KAgTe in P63/mmc
functional: r2SCAN+rVV10
m*_DOS (electrons): 0.14 m₀
effective density of states in the conduction band at 300 K: 1.4e+18 cm⁻³
energy separation between the two lowest conduction bands: 0.38 eV
hole effective mass: 0.36 m₀
m*_DOS,h: 0.85 m₀
effective density of states at the valence band edge at 300 K: 2e+19 cm⁻³

Na₂NiCl₅ in P2₁/m, no. 11
functional: r2SCAN+U+rVV10
m*_DOS (electrons): 4.2 m₀
effective density of states in the conduction band at 300 K: 2.2e+20 cm⁻³
gap to the next-higher conduction band in the same spin channel: 0.43 eV
hole effective mass: 8.3 m₀
m*_DOS,h: 14 m₀
effective density of states at the valence band edge at 300 K: 1.4e+21 cm⁻³

Li₃RhF₆ in R3̄, no. 148
functional: r²SCAN
m*_DOS (electrons): 16 m₀
effective density of states in the conduction band at 300 K: 1.7e+21 cm⁻³
energy separation between the two lowest conduction bands: 0.00 eV
hole effective mass: 23 m₀
m*_DOS,h: 26 m₀
effective density of states at the valence band edge at 300 K: 3.3e+21 cm⁻³

Rb2Li2RhO4 in C2/m
functional: r²SCAN
m*_DOS (electrons): 2.5 m₀
effective density of states in the conduction band at 300 K: 1e+20 cm⁻³
gap to the next-higher conduction band in the same spin channel: 1.77 eV
spin splitting between the conduction band edges: 1.30 eV
hole effective mass: 3.4 m₀
m*_DOS,h: 4.5 m₀

BaZnCl4 in Pbcn
functional: r2SCAN+rVV10
m*_DOS (electrons): 0.50 m₀
effective density of states in the conduction band at 300 K: 8.8e+18 cm⁻³
energy separation between the two lowest conduction bands: 0.32 eV
hole effective mass: 2.8 m₀
m*_DOS,h: 2.7 m₀
effective density of states at the valence band edge at 300 K: 1.1e+20 cm⁻³

LiMn(HPO₄)₂ in P2₁2₁2, no. 18
functional: r2SCAN+U
m*_DOS (electrons): 4.1 m₀
effective density of states in the conduction band at 300 K: 2.1e+20 cm⁻³
gap to the next-higher conduction band in the same spin channel: 0.00 eV
spin splitting between the conduction band edges: 2.22 eV
hole effective mass: 2.1 m₀
m*_DOS,h: 1.5 m₀

Tl₂VSe₂F in P2₁/m, no. 11
functional: r²SCAN
m*_DOS (electrons): 4.7 m₀
effective density of states in the conduction band at 300 K: 2.5e+20 cm⁻³
gap to the next-higher conduction band in the same spin channel: 0.00 eV
spin splitting between the conduction band edges: 0.50 eV
hole effective mass: 1.5 m₀
m*_DOS,h: 1.3 m₀

C₁₂H₁₄N₂O₈S₂ in P2₁/c, no. 14
functional: r2SCAN+rVV10
m*_DOS (electrons): 9.5 m₀
effective density of states in the conduction band at 300 K: 7.4e+20 cm⁻³
energy separation between the two lowest conduction bands: 0.00 eV
hole effective mass: 45 m₀
m*_DOS,h: 18 m₀
effective density of states at the valence band edge at 300 K: 2e+21 cm⁻³

SrV₄O₈ in C2/m, no. 12
functional: r2SCAN+U
m*_DOS (electrons): 5.6 m₀
effective density of states in the conduction band at 300 K: 3.3e+20 cm⁻³
gap to the next-higher conduction band in the same spin channel: 0.15 eV
spin splitting between the conduction band edges: 0.73 eV
hole effective mass: 2.1 m₀
m*_DOS,h: 2.0 m₀

MnSnF₆ in Fm3̄m, no. 225
functional: r2SCAN+U
m*_DOS (electrons): 0.59 m₀
effective density of states in the conduction band at 300 K: 1.1e+19 cm⁻³
gap to the next-higher conduction band in the same spin channel: 1.40 eV
hole effective mass: 1.9 m₀
m*_DOS,h: 3.5 m₀
effective density of states at the valence band edge at 300 K: 1.6e+20 cm⁻³

Li₂Sr₆Cr₂ON₈ in P1̄, no. 2
functional: r²SCAN
m*_DOS (electrons): 2.9 m₀
effective density of states in the conduction band at 300 K: 1.2e+20 cm⁻³
energy separation between the two lowest conduction bands: 0.05 eV
hole effective mass: 3.0 m₀
m*_DOS,h: 5.2 m₀
effective density of states at the valence band edge at 300 K: 2.9e+20 cm⁻³

Cs₂PdF₆ in Fm3̄m, no. 225
functional: r²SCAN
m*_DOS (electrons): 8.4 m₀
effective density of states in the conduction band at 300 K: 6.1e+20 cm⁻³
energy separation between the two lowest conduction bands: 0.09 eV
hole effective mass: 19 m₀
m*_DOS,h: 24 m₀
effective density of states at the valence band edge at 300 K: 3e+21 cm⁻³

BeMnPaO5 in C2/c
functional: r2SCAN+U
m*_DOS (electrons): 3.2 m₀
effective density of states in the conduction band at 300 K: 1.4e+20 cm⁻³
gap to the next-higher conduction band in the same spin channel: 0.21 eV
spin splitting between the conduction band edges: 0.71 eV
hole effective mass: 3.9 m₀
m*_DOS,h: 3.7 m₀

Hf2ON2 in P1
functional: r²SCAN
m*_DOS (electrons): 0.68 m₀
effective density of states in the conduction band at 300 K: 1.4e+19 cm⁻³
energy separation between the two lowest conduction bands: 0.59 eV
hole effective mass: 2.4 m₀
m*_DOS,h: 3.8 m₀
effective density of states at the valence band edge at 300 K: 1.8e+20 cm⁻³

pyrite-type CdSe₂
functional: r2SCAN+rVV10
m*_DOS (electrons): 2.0 m₀
effective density of states in the conduction band at 300 K: 7e+19 cm⁻³
energy separation between the two lowest conduction bands: 0.51 eV
hole effective mass: 0.48 m₀
m*_DOS,h: 1.4 m₀
effective density of states at the valence band edge at 300 K: 4.1e+19 cm⁻³

BaEu(OH)₂Cl₂ in P3m1, no. 156
functional: r²SCAN
m*_DOS (electrons): 0.27 m₀
effective density of states in the conduction band at 300 K: 3.6e+18 cm⁻³
gap to the next-higher conduction band in the same spin channel: 0.65 eV
spin splitting between the conduction band edges: 0.16 eV
m*_DOS,h: 19 m₀
effective density of states at the valence band edge at 300 K: 2e+21 cm⁻³

KNaAl2O(AsO4)2 in Pnma
functional: r²SCAN
m*_DOS (electrons): 0.49 m₀
effective density of states in the conduction band at 300 K: 8.6e+18 cm⁻³
energy separation between the two lowest conduction bands: 0.32 eV
hole effective mass: 3.8 m₀
m*_DOS,h: 4.6 m₀
effective density of states at the valence band edge at 300 K: 2.5e+20 cm⁻³

KTlH₂Cl₄ in I422, no. 97
functional: r²SCAN
m*_DOS (electrons): 1.1 m₀
effective density of states in the conduction band at 300 K: 2.8e+19 cm⁻³
energy separation between the two lowest conduction bands: 0.75 eV
hole effective mass: 0.81 m₀
m*_DOS,h: 0.79 m₀
effective density of states at the valence band edge at 300 K: 1.8e+19 cm⁻³

CaSc₂MoO₆ in P1, no. 1
functional: r2SCAN+U
m*_DOS (electrons): 6.4 m₀
effective density of states in the conduction band at 300 K: 4.1e+20 cm⁻³
gap to the next-higher conduction band in the same spin channel: 0.90 eV
hole effective mass: 17 m₀
m*_DOS,h: 20 m₀
effective density of states at the valence band edge at 300 K: 2.3e+21 cm⁻³

Si₃CCl₈ in P1̄, no. 2
functional: r2SCAN+rVV10
m*_DOS (electrons): 2.2 m₀
effective density of states in the conduction band at 300 K: 8.5e+19 cm⁻³
energy separation between the two lowest conduction bands: 0.84 eV
hole effective mass: 9.2 m₀
m*_DOS,h: 10 m₀
effective density of states at the valence band edge at 300 K: 7.9e+20 cm⁻³

K₃Co₂F₇ in C2, no. 5
functional: r2SCAN+U
m*_DOS (electrons): 47 m₀
effective density of states in the conduction band at 300 K: 8e+21 cm⁻³
gap to the next-higher conduction band in the same spin channel: 0.00 eV
hole effective mass: 27 m₀
m*_DOS,h: 24 m₀
effective density of states at the valence band edge at 300 K: 2.9e+21 cm⁻³

LaAg(CO3)2 in C2/c
functional: r²SCAN
m*_DOS (electrons): 0.85 m₀
effective density of states in the conduction band at 300 K: 2e+19 cm⁻³
energy separation between the two lowest conduction bands: 0.63 eV
hole effective mass: 14 m₀
m*_DOS,h: 23 m₀
effective density of states at the valence band edge at 300 K: 2.8e+21 cm⁻³

rhombohedral lead metaniobate in R3m, no. 160
functional: r²SCAN
m*_DOS (electrons): 16 m₀
effective density of states in the conduction band at 300 K: 1.6e+21 cm⁻³
energy separation between the two lowest conduction bands: 0.27 eV
hole effective mass: 2.5 m₀
m*_DOS,h: 10 m₀
effective density of states at the valence band edge at 300 K: 8.2e+20 cm⁻³

RbKZrO₃ in C2/c, no. 15
functional: r²SCAN
m*_DOS (electrons): 0.50 m₀
effective density of states in the conduction band at 300 K: 8.9e+18 cm⁻³
energy separation between the two lowest conduction bands: 1.32 eV
hole effective mass: 3.7 m₀
m*_DOS,h: 6.5 m₀
effective density of states at the valence band edge at 300 K: 4.1e+20 cm⁻³

(NH4)2Fe(C2O4)Cl3·2H2O in P21/m
functional: r2SCAN+U+rVV10
m*_DOS (electrons): 30 m₀
effective density of states in the conduction band at 300 K: 4e+21 cm⁻³
gap to the next-higher conduction band in the same spin channel: 0.00 eV
hole effective mass: 5.3 m₀
m*_DOS,h: 5.8 m₀
effective density of states at the valence band edge at 300 K: 3.5e+20 cm⁻³

RaV(PO₄)₂ in C2/m, no. 12
functional: r2SCAN+U
m*_DOS (electrons): 8.7 m₀
effective density of states in the conduction band at 300 K: 6.5e+20 cm⁻³
gap to the next-higher conduction band in the same spin channel: 0.12 eV
hole effective mass: 9.0 m₀
m*_DOS,h: 13 m₀
effective density of states at the valence band edge at 300 K: 1.1e+21 cm⁻³

Rb₂Ga₃ in I4/mmm, no. 139
functional: r²SCAN
m*_DOS (electrons): 0.78 m₀
effective density of states in the conduction band at 300 K: 1.7e+19 cm⁻³
energy separation between the two lowest conduction bands: 0.26 eV
hole effective mass: 0.85 m₀
m*_DOS,h: 1.9 m₀
effective density of states at the valence band edge at 300 K: 6.5e+19 cm⁻³

RbCdMoF₆ in Imma, no. 74
functional: r2SCAN+U
m*_DOS (electrons): 0.62 m₀
effective density of states in the conduction band at 300 K: 1.2e+19 cm⁻³
gap to the next-higher conduction band in the same spin channel: 1.31 eV
m*_DOS,h: 21 m₀
effective density of states at the valence band edge at 300 K: 2.4e+21 cm⁻³
spacing between the uppermost valence band and the next one of like spin: 0.15 eV

Na₃La₂SmS₆ in C2/m, no. 12
functional: r2SCAN+rVV10
m*_DOS (electrons): 1.4 m₀
effective density of states in the conduction band at 300 K: 4.2e+19 cm⁻³
energy separation between the two lowest conduction bands: 0.32 eV
hole effective mass: 1.6 m₀
m*_DOS,h: 4.8 m₀
effective density of states at the valence band edge at 300 K: 2.6e+20 cm⁻³

BaGeO3 in P-1
functional: r²SCAN
m*_DOS (electrons): 0.45 m₀
effective density of states in the conduction band at 300 K: 7.7e+18 cm⁻³
energy separation between the two lowest conduction bands: 1.24 eV
hole effective mass: 8.2 m₀
m*_DOS,h: 11 m₀
effective density of states at the valence band edge at 300 K: 8.6e+20 cm⁻³

Rb(H₂SO₄)(HSO₄) in P2₁/c, no. 14
functional: r²SCAN
m*_DOS (electrons): 0.54 m₀
effective density of states in the conduction band at 300 K: 1e+19 cm⁻³
energy separation between the two lowest conduction bands: 0.86 eV
hole effective mass: 19 m₀
m*_DOS,h: 14 m₀
effective density of states at the valence band edge at 300 K: 1.4e+21 cm⁻³

TlSrInF₆ in Imma, no. 74
functional: r²SCAN
m*_DOS (electrons): 2.9 m₀
effective density of states in the conduction band at 300 K: 1.3e+20 cm⁻³
energy separation between the two lowest conduction bands: 0.97 eV
hole effective mass: 4.4 m₀
m*_DOS,h: 6.9 m₀
effective density of states at the valence band edge at 300 K: 4.6e+20 cm⁻³